| Crystal | System | Functional | Remark | Result |
|---|---|---|---|---|
| hydroxyl-terminated monoclinic HfO₂(1̄11) with 2.3 terminal and 2.3 bridged OH per nm² | band of the Hf-O stretch of OH bonded to two Hf (mixed with the bend of OH bonded to two Hf; antisymmetric Hf-O stretch of O bonded to four Hf; the higher in wavenumber of 2 such; one mode per cell) at the reacting site after the step O-HfCl3* + H2O → O-HfCl2(OH)* + HCl (earlier: HfCl4 binds at O-H and loses Cl as HCl), 1.3 nm² surface cell | DFT-PBEsol | such values missed their lab check in r2SCAN+rVV10; the product may have lower forms | ω_harm 599 cm^-1 |
| α-cristobalite SiO2(101) with 4.9 single silanols per nm² | band of the bend of OH bonded to Hf and Si (mixed with the Si-O stretch of O bonded to Hf and Si; 2 modes per cell) at the reacting site after the step O-HfBr3* + NH3 → O-HfBr2(NH2)* + HBr (earlier: HfBr4 binds at O-H and loses Br as HBr), 1.6 nm² cell | DFT-PBEsol | not checked against measurements; another conformer than in r2SCAN+rVV10; the product may have lower forms; rough, from few k-points | per-cell infrared absorption intensity summed over x and y in the surface plane 420 km/mol |
| Si(110), with one H on each top Si atom, after replacing 2.4 H per nm² by I | reaction H(surface) + 1/2 I2(g) → I(surface) + 1/2 H2(g), 1.25 nm² cell | RPBE//r2SCAN+rVV10 | r2SCAN+rVV10 missed its lab check on metals | coverage-averaged reaction energy, 0 → this coverage -0.54 eV |